Simulation summary

2H-molybdenum diselenide, $\mathrm{Ag_{Mo}}$
functional: DD-RSH-CAM
nearest-neighbour distance d$_{NN}$ of Ag (neighbour: Se), charge +1: 2.61 Å
distance of the Ag atom from the lattice site, charge +1: 0.29 Å
nearest-neighbour distance d$_{NN}$ of Ag (neighbour: Se), charge 0: 2.50 Å
distance of the Ag atom from the lattice site, charge 0: 0.37 Å
nearest-neighbour distance d$_{NN}$ of Ag (neighbour: Se), charge -1: 2.57 Å
distance of the Ag atom from the lattice site, charge -1: 0.31 Å

rhombohedral bismuth selenide, $\mathrm{Ag_{Bi}}$
functional: r²SCAN+rVV10
nearest-neighbour distance d$_{NN}$ of Ag (neighbour: Se), charge -1: 2.70 Å
distance of the Ag atom from the lattice site, charge -1: 0.16 Å
nearest-neighbour distance d$_{NN}$ of Ag (neighbour: Se), charge -2: 2.59 Å
distance of the Ag atom from the lattice site, charge -2: 1.03 Å